First-principles data

r²SCAN+U fit to orders gives MgCoFe4O8 in F-43m (transition: Curie) a TC^MFA (total-energy mapping) of 268 K, a Weiss temperature θ from a fit to spin-configuration energies of -147 K, a magnon band width W_mag (fit to spin configurations) of 88 meV and a spin-wave stiffness D from energy mapping of 31 meV Å².
r²SCAN+U+rVV10 fit to orders predicts that RbMnCl4 in R-3 (transition: Curie) has a TC^MFA (total-energy mapping) of 471 K, a Weiss temperature θ from a fit to spin-configuration energies of 471 K, a magnon band width W_mag (fit to spin configurations) of 115 meV and a spin-wave stiffness D from energy mapping of 262 meV Å².
r²SCAN fit to orders, mean field gives ordered MgCr2Se0.5S3.5 in R3m, rhombohedral (transition: Curie) a TC^MFA (total-energy mapping) of 198 K.
r²SCAN+U fit to orders, mean field predicts that NiCrO(PO4) in C2/c, monoclinic (transition: Curie) has a TC^MFA (total-energy mapping) of 73 K.
r²SCAN+U fit to orders, mean field predicts that Cs3CoFe3O8 in P1 (transition: Curie) has a TC^MFA (total-energy mapping) of 1950 K.
r²SCAN+U fit to orders, mean field predicts that RbPtCrF6 in F-43m, cubic has a TC^MFA (total-energy mapping) of 323 K.
r²SCAN+U fit to orders, mean field predicts that NiCoFe4O8 in C2/m, monoclinic (transition: Curie) has a TC^MFA (total-energy mapping) of 955 K.